Relaxed structures from a DFT study of these cases:
- an O vacancy with added H and F near the interface of amorphous HfO2 on amorphous SiO2
- an O vacancy near the interface of amorphous HfO2 on amorphous SiO2

They can include metastable forms and reference structures, such as a clean host or a free molecule. Learned potentials proposed many of the starting structures, and made any amorphous part.

A periodic cell (FHHf40O149Si35, charge +1, net moment 1 μB), relaxed in r2SCAN:
226
Lattice="11 0 0 0 11 0 0 0 24.3671" pbc="T T T"
O 7.061 3.652 0.083
Hf 8.052 7.342 0.11
Si 8.034 2.34 0.173
Hf 3.281 10.714 0.257
O 0.8 8.618 0.448
O 1.214 3.269 0.563
O 7.082 1.203 0.912
Hf 4.348 7.572 0.929
O 9.352 2.781 1.045
Hf 10.62 4.633 1.126
O 6.27 8.006 1.231
Hf 10.815 10.223 1.22
O 1.56 0.237 1.296
O 8.736 5.767 1.351
O 9.069 8.677 1.395
Hf 7.325 10.067 1.492
O 3.973 0.832 1.866
O 3.404 9.235 1.89
O 9.149 0.138 1.982
Hf 2.278 2.12 2.064
O 0.644 5.904 2.286
O 4.275 3.301 2.394
O 3.448 6.669 2.491
Hf 5.715 1.891 2.62
O 7.429 2.952 2.919
O 0.26 9.085 2.947
O 5.849 10.758 2.88
O 0.302 1.769 2.974
Hf 7.892 4.926 3.05
Hf 9.315 1.907 3.084
O 9.827 4.148 3.19
Hf 1.678 7.595 3.263
O 7.628 9.193 3.323
O 1.945 3.71 3.376
Hf 9.402 8.292 3.442
O 5.939 5.446 3.498
Hf 3.686 10.457 3.515
Hf 3.897 4.931 3.579
O 2.58 1.055 3.929
O 8.311 6.651 4.132
O 8.228 0.595 4.345
Hf 0.467 4.958 4.311
O 10.923 7.111 4.481
O 2.756 8.784 4.51
O 5.455 1.664 4.587
O 2.251 6.025 4.656
Hf 6.685 10.185 4.811
Hf 1.11 2.107 4.955
O 9.939 2.292 5.197
O 4.69 10.23 5.211
O 7.597 4.426 5.33
O 4.009 3.939 5.353
Hf 6.578 6.299 5.397
O 6.188 8.263 5.376
O 9.345 9.055 5.364
O 0.319 0.217 5.642
O 4.569 6.356 5.638
O 1.406 3.908 5.91
O 10.192 5.266 6.044
Hf 9.244 0.378 6.069
Hf 4.185 8.403 6.133
Hf 4.507 2.186 6.248
Hf 9.902 7.287 6.271
Hf 9.004 3.657 6.464
O 2.516 1.661 6.598
Hf 2.825 5.216 6.589
O 7.342 10.653 6.69
O 7.993 6.719 6.973
Hf 0.906 10.097 7.129
O 8.41 1.846 7.188
O 0.492 8.055 7.245
O 2.857 9.78 7.268
O 4.941 0.59 7.502
O 3.186 7.079 7.51
O 5.969 2.88 7.568
O 9.896 10.337 7.764
O 5.124 8.764 7.922
O 3.448 3.758 8
O 0.032 3 8.091
O 1.251 5.539 8.073
Hf 6.822 0.957 8.19
O 5.649 5.761 8.34
Hf 1.878 2.275 8.407
O 8.81 4.291 8.402
O 1.031 0.394 8.67
Hf 7.692 6.008 8.868
Hf 1.76 7.377 8.91
Hf 3.998 10.43 8.889
Hf 5.172 3.907 9.178
Hf 10.781 4.648 9.19
O 9.626 6.513 9.379
Hf 4.863 7.437 9.37
O 3.39 1.379 9.513
O 6.083 10.47 9.58
O 8.466 1.043 9.666
O 3.185 8.677 9.665
O 0.454 8.9 9.738
Hf 10.176 10.796 9.705
O 6.927 7.578 9.879
O 6.002 2.172 10.077
O 3.401 6.146 10.065
O 6.949 4.559 10.184
O 1.392 3.593 10.311
Hf 8.007 2.851 10.572
O 0.884 6.222 10.552
O 9.055 9.29 10.679
Hf 10.384 7.713 10.849
O 9.827 3.739 10.894
Hf 7.037 9.409 10.933
O 4.029 3.785 10.979
O 10.909 0.95 11.095
O 3.881 10.699 11.342
Hf 4.202 1.762 11.398
Hf 2.457 5.02 11.383
O 5.12 8.41 11.353
Hf 0.249 2.654 11.883
F 8.86 6.575 12.14
Si 4.177 9.405 12.227
O 7.246 10.842 12.25
O 2.387 2.02 12.365
O 7.912 2.376 12.444
O 0.2 7.817 12.629
O 5.437 1.659 12.923
O 1.024 4.415 13.007
H 3.145 7.097 13.018
O 2.904 8.672 12.998
Si 6.979 1.199 13.079
O 7.208 8.201 13.062
O 3.422 6.14 13.161
O 5.127 9.793 13.516
Si 8.275 7.098 13.569
Si 1.833 1.462 13.82
O 0.311 1.964 13.775
O 1.911 10.867 13.822
Si 0.006 7.607 14.198
Si 6.125 8.762 14.224
O 9.628 4.192 14.26
O 7.638 5.837 14.287
Si 2.236 9.409 14.344
O 9.403 7.801 14.447
Si 0.231 4.582 14.457
O 7.392 0.969 14.628
O 5.011 4.643 14.644
Si 4.343 6.109 14.561
O 5.35 7.383 14.562
O 0.407 6.164 14.746
O 2.785 2.066 14.947
O 0.92 8.7 14.929
Si 8.393 4.701 15.203
O 7.072 9.445 15.333
O 3.312 9.394 15.525
O 7.189 3.758 15.752
O 0.709 3.887 15.825
Si 7.719 10.91 15.778
O 3.453 6.31 15.894
Si 5.578 3.877 15.996
O 9.298 10.965 16.166
O 4.936 2.419 16.277
Si 3.385 1.97 16.441
O 9.145 5.37 16.451
O 0.367 1.453 16.87
Si 3.414 9.945 17.041
O 3.089 0.516 17.053
Si 0.916 2.976 17.142
O 7.02 0.294 17.173
O 5.074 4.784 17.259
Si 10.046 0.68 17.433
O 2.523 2.972 17.377
Si 4.186 6.151 17.351
O 4.928 9.854 17.465
O 5.265 7.322 17.599
Si 8.949 5.712 18.015
O 2.516 9.023 17.997
O 9.191 1.843 18.204
O 7.613 6.54 18.175
Si 6.228 10.358 18.206
O 0.181 3.505 18.488
O 3.067 6.39 18.486
O 10.21 6.58 18.492
O 7.017 9.008 18.626
O 10.359 10.563 18.561
Si 6.46 7.492 18.68
O 8.732 4.353 18.842
Si 9.714 3.106 19.086
Si 2.637 7.849 19.116
O 5.919 0.221 19.516
O 1.202 7.684 19.758
Si 10.671 7.254 19.885
Si 9.881 10.208 20.079
O 5.971 7.054 20.158
O 3.707 8.337 20.239
O 9.832 8.601 20.219
O 8.409 10.79 20.392
Si 6.992 0.506 20.685
O 9.688 2.819 20.687
O 7.19 2.094 20.781
O 10.469 6.157 21.063
O 10.938 10.89 21.103
Si 4.771 7.511 21.156
Si 8.358 2.825 21.627
O 3.959 6.246 21.742
O 7.83 4.299 22.014
O 6.34 10.962 22.043
O 5.447 8.472 22.283
O 1.074 7.465 22.524
Si 0.451 0.297 22.575
O 1.004 1.838 22.587
Si 10.69 6.555 22.627
O 5.22 4.179 22.686
O 2.615 4.075 22.782
Si 3.897 5.098 22.906
O 1.754 10.245 22.909
O 8.546 2.002 23.025
Si 6.138 9.732 23.038
O 9.455 7.435 23.129
Si 6.707 4.597 23.157
Si 1.969 2.776 23.518
Si 1.639 8.622 23.462
O 6.778 6.137 23.55
O 10.831 5.314 23.656
O 10.43 10.953 23.748
O 3.216 8.569 23.838
O 7.521 9.35 23.8
O 3.077 1.762 24.137
O 3.954 5.878 24.314
O 5.241 10.257 24.292

A periodic cell (FHHf40O149Si35, charge -1, net moment 1 μB), relaxed in r2SCAN:
226
Lattice="11 0 0 0 11 0 0 0 24.3671" pbc="T T T"
O 7.031 3.688 0.072
Si 7.989 2.37 0.196
Hf 8.047 7.356 0.192
Hf 3.321 10.777 0.224
O 1.215 3.284 0.559
O 0.811 8.743 0.595
O 7.014 1.253 0.915
Hf 4.327 7.616 0.918
O 9.306 2.802 1.081
Hf 10.587 4.619 1.178
O 6.245 8.009 1.241
O 1.641 0.285 1.274
O 8.711 5.78 1.449
Hf 10.822 10.41 1.414
O 9.032 8.702 1.455
Hf 7.274 10.091 1.504
O 3.989 0.913 1.853
O 3.472 9.314 1.86
O 9.01 0.161 1.991
Hf 2.236 2.135 2.069
O 0.606 5.913 2.309
O 4.136 3.383 2.492
O 3.409 6.729 2.471
Hf 5.645 1.971 2.694
O 0.164 1.435 2.902
O 5.838 10.818 2.929
O 7.377 2.998 2.964
O 0.189 9.153 3.035
Hf 9.235 1.9 3.13
O 9.807 4.136 3.232
Hf 7.876 4.973 3.192
Hf 1.594 7.644 3.249
O 7.544 9.169 3.329
O 1.513 3.515 3.389
Hf 9.329 8.292 3.517
Hf 3.72 10.489 3.491
O 5.945 5.467 3.583
Hf 3.976 5.092 3.659
O 2.545 1.05 3.909
O 8.298 6.655 4.26
O 8.183 0.6 4.38
Hf 0.35 5.032 4.361
O 2.74 8.81 4.441
O 10.914 7.131 4.487
O 5.349 1.726 4.621
O 2.174 6.012 4.6
Hf 6.663 10.112 4.866
Hf 1.107 2.025 4.968
O 9.986 2.367 5.173
O 4.675 10.216 5.207
O 3.845 3.886 5.289
O 7.64 4.429 5.429
O 6.115 8.178 5.383
O 9.251 9.066 5.397
O 4.469 6.288 5.542
O 0.248 0.202 5.584
Hf 6.548 6.223 5.696
O 1.263 3.906 5.816
O 10.155 5.33 6.05
Hf 9.189 0.354 6.105
Hf 4.116 8.388 6.087
Hf 4.442 2.228 6.34
Hf 9.878 7.313 6.432
O 2.389 1.631 6.597
Hf 9.08 3.644 6.601
Hf 2.772 5.18 6.581
O 7.302 10.657 6.712
O 7.992 6.852 7.019
O 0.595 8.174 7.061
Hf 0.886 10.202 7.137
O 8.39 1.851 7.19
O 2.797 9.741 7.306
O 4.883 0.597 7.503
O 3.262 7.024 7.498
O 5.93 2.905 7.56
O 9.869 10.304 7.741
O 5.075 8.837 7.793
O 3.429 3.689 7.901
O 0 3.085 8.005
O 1.289 5.568 7.983
O 5.869 5.764 8.005
Hf 6.76 0.989 8.23
Hf 1.804 2.293 8.481
O 8.839 4.37 8.471
O 0.906 0.484 8.672
Hf 1.684 7.519 8.742
O 9.928 6.714 8.75
Hf 4.021 10.374 8.91
Hf 7.807 6.131 8.959
Hf 5.147 4.026 9.227
Hf 10.828 4.747 9.217
Hf 4.874 7.388 9.182
O 3.313 1.291 9.481
O 6.831 7.793 9.489
O 3.212 8.54 9.632
O 6.064 10.477 9.571
O 8.423 1.043 9.655
O 0.415 8.927 9.666
Hf 10.13 10.725 9.745
O 3.926 5.75 9.916
O 5.956 2.181 10.015
O 6.901 4.604 10.13
O 1.415 3.605 10.249
O 1.291 6.413 10.423
Hf 7.965 2.849 10.569
O 9.04 9.203 10.619
O 9.849 3.442 10.764
Hf 10.369 7.529 10.79
H 10.277 5.617 10.91
F 8.402 6.692 10.935
Hf 7.041 9.323 10.912
O 4.014 3.621 10.998
O 10.919 0.796 11.151
O 3.906 10.562 11.228
O 5.154 8.276 11.253
Hf 4.205 1.651 11.351
Hf 2.632 5.087 11.371
Hf 0.315 2.565 11.822
Si 4.191 9.259 12.134
O 7.303 10.84 12.141
O 2.392 1.861 12.313
O 7.809 2.401 12.438
O 0.099 7.809 12.58
O 5.401 1.52 12.906
O 0.983 4.326 12.932
O 2.914 8.664 12.942
Si 6.965 1.137 13.027
O 3.465 5.873 12.998
O 7.319 8.173 13.022
O 5.197 9.692 13.374
Si 8.467 7.107 13.567
O 0.323 1.887 13.734
Si 1.85 1.409 13.805
O 1.999 10.838 13.986
Si 6.148 8.637 14.125
Si 0.018 7.599 14.171
O 9.599 4.134 14.257
Si 2.349 9.326 14.322
Si 0.209 4.534 14.375
O 7.708 5.918 14.374
Si 4.307 6.007 14.353
O 5.34 7.276 14.386
O 7.418 0.869 14.562
O 5.066 4.585 14.6
O 9.464 7.903 14.595
O 0.373 6.116 14.655
O 2.781 2.157 14.875
O 1.033 8.608 14.891
Si 8.407 4.706 15.211
O 6.985 9.354 15.318
O 3.43 9.283 15.529
O 3.456 6.26 15.734
Si 7.619 10.822 15.748
O 7.205 3.755 15.776
O 0.686 3.855 15.77
Si 5.585 3.879 15.969
O 4.912 2.433 16.286
O 9.161 10.875 16.283
Si 3.358 1.982 16.367
O 9.192 5.297 16.492
O 0.253 1.431 16.837
O 3.057 0.487 16.879
Si 3.349 9.918 17.013
O 6.784 0.277 17.051
Si 0.851 2.944 17.083
O 5.061 4.806 17.216
Si 4.188 6.186 17.184
O 2.453 2.9 17.356
O 5.292 7.347 17.427
Si 9.966 0.654 17.463
O 4.732 9.836 17.768
O 2.345 9.045 17.933
Si 8.931 5.691 18.024
O 7.609 6.552 18.139
O 9.108 1.813 18.247
Si 6.146 10.374 18.206
O 3.083 6.461 18.338
O 0.115 3.481 18.437
O 7.004 9.036 18.538
O 10.178 6.551 18.557
Si 6.434 7.518 18.562
O 10.372 10.596 18.628
O 8.681 4.349 18.882
Si 2.595 7.865 19.029
Si 9.667 3.096 19.084
O 5.971 0.269 19.518
O 1.22 7.593 19.769
Si 10.676 7.23 19.925
O 5.909 7.105 20.043
Si 9.892 10.211 20.133
O 3.656 8.372 20.161
O 9.879 8.603 20.26
O 8.41 10.762 20.44
Si 7.015 0.521 20.704
O 9.691 2.832 20.696
O 7.209 2.108 20.811
O 10.479 6.168 21.136
Si 4.733 7.558 21.07
O 10.895 10.902 21.202
Si 8.37 2.855 21.65
O 3.941 6.289 21.688
O 7.833 4.33 22.018
O 6.34 10.983 22.055
O 5.423 8.508 22.209
O 0.978 1.882 22.605
O 1.023 7.524 22.647
Si 0.417 0.342 22.663
O 5.214 4.243 22.654
Si 10.662 6.584 22.698
O 2.601 4.125 22.764
Si 3.885 5.156 22.867
Si 6.146 9.723 23.017
O 1.723 10.295 22.967
O 8.547 2.042 23.055
Si 6.701 4.643 23.153
O 9.421 7.457 23.178
Si 1.974 2.817 23.506
O 6.783 6.175 23.563
Si 1.589 8.693 23.573
O 10.788 5.334 23.721
O 3.189 8.62 23.846
O 7.511 9.335 23.798
O 10.439 0.035 23.88
O 3.11 1.804 24.069
O 3.936 5.935 24.273
O 5.263 10.247 24.286

A periodic cell (FHHf40O149Si35, charge +2), relaxed in r2SCAN:
226
Lattice="11 0 0 0 11 0 0 0 24.3671" pbc="T T T"
O 7.04 3.711 0.093
Hf 8.041 7.371 0.131
Si 7.99 2.388 0.196
Hf 3.296 10.77 0.23
O 0.798 8.708 0.52
O 1.208 3.282 0.565
O 7.022 1.27 0.942
Hf 4.342 7.615 0.9
O 9.314 2.818 1.079
Hf 10.62 4.635 1.141
O 6.257 8.026 1.234
O 1.602 0.28 1.276
Hf 10.804 10.351 1.297
O 9.049 8.734 1.388
O 8.732 5.839 1.457
Hf 7.266 10.1 1.476
O 3.973 0.894 1.872
O 3.391 9.271 1.891
O 9.047 0.16 1.972
Hf 2.229 2.122 2.066
O 0.661 5.904 2.285
O 4.19 3.382 2.507
O 3.459 6.711 2.477
Hf 5.665 1.961 2.68
O 5.823 10.799 2.92
O 0.206 1.528 2.961
O 7.387 3.026 2.969
O 0.219 9.149 2.971
Hf 9.258 1.904 3.088
Hf 7.911 4.98 3.148
O 9.83 4.154 3.227
Hf 1.659 7.664 3.197
O 7.561 9.172 3.301
O 1.605 3.541 3.413
Hf 9.354 8.313 3.394
Hf 3.712 10.47 3.5
O 5.984 5.51 3.599
Hf 3.998 5.08 3.653
O 2.564 1.04 3.937
Hf 0.401 5.028 4.317
O 8.345 6.683 4.29
O 8.183 0.62 4.354
O 10.933 7.137 4.406
O 2.746 8.776 4.492
O 5.391 1.696 4.631
O 2.208 6.009 4.606
Hf 6.669 10.144 4.829
Hf 1.116 2.017 4.965
O 9.988 2.346 5.182
O 4.676 10.199 5.224
O 3.885 3.898 5.331
O 9.293 9.119 5.303
O 7.636 4.439 5.433
O 6.164 8.214 5.429
O 4.513 6.303 5.562
Hf 6.571 6.259 5.596
O 0.28 0.194 5.651
O 1.265 3.896 5.835
O 10.183 5.325 6.019
Hf 9.198 0.378 6.066
Hf 4.147 8.373 6.109
Hf 9.836 7.334 6.19
Hf 4.454 2.201 6.308
Hf 9.078 3.651 6.539
O 2.427 1.642 6.615
Hf 2.756 5.165 6.569
O 7.302 10.676 6.69
O 8.058 6.799 7.047
O 8.383 1.862 7.172
O 0.433 8.068 7.179
Hf 0.83 10.117 7.182
O 3.178 7.02 7.444
O 2.765 9.688 7.368
O 4.881 0.568 7.528
O 5.905 2.894 7.594
O 9.82 10.325 7.759
O 5.09 8.743 7.899
O 3.407 3.711 7.958
O 1.23 5.55 8.043
O 0.018 3.054 8.059
O 5.793 5.772 8.131
Hf 6.769 0.993 8.201
Hf 1.839 2.257 8.475
O 8.824 4.284 8.469
O 0.899 0.457 8.68
Hf 1.719 7.438 8.76
Hf 7.751 6.018 8.905
Hf 4.012 10.349 8.921
Hf 5.107 4.012 9.224
Hf 10.821 4.649 9.25
Hf 4.918 7.381 9.347
O 3.327 1.286 9.512
O 9.69 6.477 9.486
O 6.099 10.448 9.561
O 8.427 1.103 9.658
O 3.211 8.504 9.694
O 0.455 8.962 9.653
Hf 10.096 10.838 9.716
O 3.776 5.812 9.934
O 6.959 7.581 9.864
O 5.966 2.197 10.064
O 6.89 4.612 10.205
O 1.396 3.588 10.304
O 1.091 6.335 10.504
Hf 7.986 2.903 10.577
O 9.063 9.288 10.703
O 9.835 3.723 10.923
Hf 10.471 7.763 10.851
Hf 7.032 9.396 10.95
O 4.003 3.657 11.021
O 10.849 0.935 11.128
O 5.152 8.344 11.332
O 3.916 10.602 11.285
Hf 4.214 1.678 11.365
Hf 2.573 5.073 11.4
Hf 0.286 2.637 11.903
F 8.919 6.579 12.149
Si 4.163 9.306 12.206
O 7.177 10.903 12.193
O 2.394 1.915 12.335
O 7.858 2.429 12.451
O 0.206 7.849 12.643
O 5.405 1.75 12.978
O 1.04 4.387 12.991
O 3.535 5.846 13.015
O 2.892 8.668 12.995
Si 6.944 1.231 13.075
O 7.26 8.199 13.069
O 5.14 9.737 13.472
Si 8.325 7.088 13.575
Si 1.886 1.451 13.835
O 0.357 1.931 13.788
H 5.096 3.913 13.846
O 2.04 10.878 13.997
Si 0.05 7.608 14.215
Si 6.122 8.709 14.201
O 9.666 4.177 14.267
O 7.672 5.815 14.281
Si 0.276 4.572 14.449
Si 4.28 6.101 14.381
Si 2.312 9.36 14.368
O 5.37 7.29 14.464
O 9.441 7.773 14.481
O 7.38 0.934 14.604
O 5.059 4.513 14.619
O 0.455 6.154 14.729
O 2.846 2.193 14.893
O 0.961 8.7 14.947
Si 8.446 4.697 15.207
O 7.015 9.406 15.346
O 3.4 9.242 15.556
O 7.237 3.728 15.762
O 0.731 3.881 15.83
O 3.486 6.193 15.775
Si 7.647 10.884 15.783
Si 5.662 3.795 16.112
O 9.205 10.94 16.236
O 4.944 2.386 16.342
Si 3.363 1.959 16.406
O 9.166 5.365 16.465
O 3.034 0.466 16.868
O 0.301 1.45 16.865
Si 3.359 9.904 17.036
O 6.852 0.314 17.111
Si 0.889 2.956 17.145
O 5.116 4.818 17.215
Si 4.207 6.191 17.247
O 2.499 2.906 17.392
Si 9.996 0.675 17.463
O 5.297 7.354 17.459
O 4.784 9.862 17.699
Si 8.937 5.717 18.026
O 2.379 9.033 17.966
O 7.602 6.554 18.14
O 9.144 1.839 18.24
Si 6.171 10.389 18.232
O 3.087 6.439 18.37
O 0.151 3.5 18.483
O 10.189 6.577 18.527
Si 6.45 7.532 18.6
O 7.018 9.045 18.556
O 10.345 10.579 18.599
O 8.7 4.355 18.845
Si 9.688 3.112 19.101
Si 2.602 7.857 19.068
O 5.949 0.262 19.545
O 1.217 7.598 19.777
Si 10.67 7.241 19.915
O 5.926 7.104 20.07
Si 9.88 10.214 20.117
O 3.674 8.365 20.179
O 9.866 8.607 20.252
O 8.404 10.775 20.448
Si 7.007 0.533 20.722
O 9.689 2.853 20.708
O 7.207 2.12 20.804
O 10.462 6.16 21.106
Si 4.745 7.553 21.096
O 10.921 10.914 21.144
Si 8.362 2.864 21.653
O 3.952 6.284 21.702
O 7.828 4.339 22.025
O 6.324 0.012 22.077
O 5.423 8.515 22.23
Si 0.435 0.345 22.606
O 0.995 1.883 22.589
O 1.047 7.506 22.589
O 5.211 4.227 22.673
Si 10.673 6.584 22.66
O 2.601 4.125 22.779
Si 3.887 5.148 22.877
O 1.735 10.294 22.939
Si 6.128 9.744 23.024
O 8.531 2.047 23.059
Si 6.694 4.642 23.156
O 9.438 7.463 23.152
Si 1.974 2.815 23.506
Si 1.606 8.68 23.513
O 6.77 6.181 23.555
O 10.798 5.34 23.696
O 10.432 0.028 23.803
O 3.197 8.627 23.84
O 7.506 9.356 23.789
O 3.093 1.802 24.11
O 3.941 5.935 24.282
O 5.255 10.247 24.317

A periodic cell (FHHf40O149Si35, charge +1, net moment 1 μB), relaxed in r2SCAN:
226
Lattice="11 0 0 0 11 0 0 0 24.3671" pbc="T T T"
O 7.032 3.717 0.079
Hf 8.036 7.376 0.115
Si 7.967 2.385 0.18
Hf 3.307 10.788 0.201
O 1.188 3.271 0.554
O 0.802 8.746 0.565
O 6.995 1.285 0.941
Hf 4.333 7.629 0.869
O 9.298 2.813 1.054
Hf 10.599 4.631 1.129
O 6.248 8.032 1.198
O 1.631 0.293 1.257
O 9.034 8.745 1.372
Hf 10.809 10.425 1.351
O 8.72 5.864 1.474
Hf 7.248 10.11 1.455
O 3.981 0.922 1.851
O 3.427 9.301 1.859
O 9.002 0.17 1.969
Hf 2.227 2.126 2.053
O 0.667 5.89 2.258
O 4.171 3.411 2.506
O 3.454 6.736 2.454
Hf 5.654 1.987 2.68
O 0.164 1.433 2.913
O 5.823 10.822 2.919
O 7.376 3.052 2.97
O 0.197 9.178 2.983
Hf 9.236 1.911 3.088
O 9.821 4.152 3.206
Hf 7.912 5.007 3.185
Hf 1.632 7.676 3.166
O 7.532 9.169 3.279
O 1.529 3.491 3.394
Hf 9.329 8.324 3.372
Hf 3.72 10.483 3.476
Hf 4.023 5.128 3.641
O 5.994 5.538 3.62
O 2.545 1.035 3.912
Hf 0.401 5.02 4.298
O 8.355 6.705 4.322
O 8.179 0.628 4.359
O 10.929 7.143 4.359
O 2.756 8.779 4.44
O 5.374 1.722 4.626
O 2.201 6.014 4.577
Hf 6.671 10.144 4.825
Hf 1.111 1.999 4.97
O 9.998 2.355 5.156
O 4.676 10.209 5.206
O 3.884 3.915 5.302
O 9.269 9.144 5.282
O 7.652 4.466 5.448
O 6.158 8.209 5.419
O 4.494 6.32 5.534
O 0.276 0.197 5.713
Hf 6.564 6.26 5.682
O 1.278 3.894 5.808
O 10.19 5.342 5.986
Hf 9.192 0.369 6.078
Hf 4.136 8.394 6.077
Hf 9.844 7.354 6.153
Hf 4.461 2.238 6.317
Hf 2.767 5.167 6.541
O 2.425 1.653 6.612
Hf 9.108 3.663 6.551
O 7.286 10.704 6.683
O 8.093 6.875 7.072
O 0.437 8.097 7.133
O 8.398 1.881 7.155
Hf 0.799 10.154 7.286
O 2.736 9.676 7.362
O 4.875 0.616 7.512
O 3.269 6.996 7.478
O 5.917 2.932 7.596
O 5.111 8.793 7.832
O 9.777 10.327 7.808
O 3.419 3.726 7.942
O 0.018 3.112 8.008
O 1.221 5.598 7.956
O 5.868 5.827 8.019
Hf 6.779 1.033 8.206
O 8.846 4.39 8.439
Hf 1.83 2.266 8.474
O 0.82 0.535 8.742
Hf 1.734 7.477 8.692
Hf 7.796 6.113 8.935
Hf 4.052 10.365 8.907
Hf 10.849 4.699 9.209
Hf 4.907 7.365 9.224
Hf 5.104 4.026 9.258
O 3.293 1.26 9.535
O 9.739 6.543 9.508
O 6.088 10.51 9.513
O 3.258 8.509 9.629
O 0.522 8.97 9.615
O 8.436 1.281 9.654
Hf 9.99 10.835 9.799
O 3.905 5.764 9.944
O 6.867 7.667 9.896
O 5.94 2.259 10.086
O 1.401 3.574 10.249
O 6.881 4.697 10.171
O 1.205 6.313 10.41
Hf 7.953 2.981 10.627
Hf 7.289 9.545 10.797
O 9.849 3.779 10.9
Hf 10.634 7.743 10.909
O 9.312 9.251 11
O 3.945 3.627 11.068
O 10.735 0.956 11.244
O 4.086 10.519 11.22
Hf 4.173 1.653 11.414
Hf 2.616 5.107 11.472
O 4.772 7.987 11.574
Hf 0.304 2.691 11.809
F 9.001 6.547 12.051
H 4.511 7.171 12.078
O 7.322 10.917 12.173
Si 4.138 9.342 12.307
O 2.346 1.728 12.415
O 7.796 2.478 12.475
O 0.463 7.576 12.654
O 5.396 1.554 12.94
O 1.153 4.411 12.887
O 3.634 6.045 12.986
O 7.325 8.16 12.991
O 2.752 9.014 13.036
Si 6.969 1.206 13.078
Si 8.39 7.043 13.48
O 5.229 9.719 13.461
Si 1.755 1.442 13.931
O 0.401 2.359 13.879
O 1.317 10.91 14.109
O 7.719 5.782 14.174
Si 0.159 7.356 14.216
Si 6.248 8.694 14.158
O 9.649 4.087 14.259
Si 0.304 4.273 14.42
Si 4.391 6.08 14.432
O 9.554 7.677 14.354
Si 2.05 9.512 14.42
O 5.444 7.339 14.504
O 7.445 0.94 14.6
O 5.081 4.62 14.622
O 0.47 5.895 14.727
O 2.827 1.896 15.018
O 0.99 8.47 15.02
Si 8.446 4.69 15.168
O 7.193 9.402 15.262
O 3.217 9.699 15.494
Si 7.803 10.871 15.738
O 7.24 3.773 15.767
O 3.508 6.327 15.78
O 0.701 3.81 15.93
Si 5.627 3.888 15.98
O 9.379 10.968 16.145
O 5.001 2.421 16.263
O 9.154 5.429 16.408
Si 3.468 1.969 16.51
O 0.47 1.38 16.962
O 7.096 0.228 17.137
Si 3.453 10.016 17.05
Si 0.986 2.923 17.231
O 5.065 4.781 17.228
O 3.25 0.588 17.297
Si 4.191 6.158 17.258
O 4.996 9.782 17.319
O 2.598 3.002 17.4
Si 10.099 0.642 17.451
O 5.294 7.288 17.586
Si 8.986 5.702 17.985
O 2.548 9.056 17.962
Si 6.254 10.301 18.133
O 9.24 1.812 18.205
O 7.636 6.487 18.23
O 3.048 6.418 18.377
O 10.236 6.575 18.495
O 0.264 3.416 18.6
O 7.029 8.964 18.615
O 10.351 10.518 18.59
Si 6.472 7.447 18.678
O 8.81 4.323 18.788
Si 9.753 3.069 19.103
Si 2.648 7.859 19.053
O 5.903 0.184 19.428
O 1.228 7.703 19.743
Si 10.7 7.252 19.881
Si 9.849 10.186 20.101
O 5.978 7.045 20.17
O 3.728 8.34 20.177
O 9.843 8.579 20.254
O 8.364 10.752 20.385
Si 6.942 0.475 20.625
O 9.637 2.794 20.705
O 7.138 2.062 20.756
O 10.524 6.165 21.079
Si 4.754 7.513 21.125
O 10.851 10.9 21.163
Si 8.289 2.807 21.613
O 3.91 6.263 21.701
O 7.767 4.29 21.978
O 6.257 10.934 21.975
O 5.394 8.453 22.301
Si 0.393 0.344 22.611
O 0.961 1.881 22.576
Si 10.67 6.583 22.641
O 1.032 7.521 22.623
O 5.178 4.218 22.686
O 2.563 4.127 22.771
Si 3.854 5.138 22.879
O 1.701 10.303 22.936
O 8.46 2.011 23.035
Si 6.119 9.725 23.003
Si 6.673 4.631 23.136
O 9.419 7.449 23.118
Si 1.945 2.809 23.489
O 6.779 6.167 23.534
Si 1.579 8.704 23.539
O 10.774 5.338 23.682
O 10.42 0.05 23.838
O 3.178 8.652 23.831
O 7.507 9.368 23.761
O 3.087 1.809 24.07
O 3.915 5.936 24.278
O 5.268 10.275 24.293
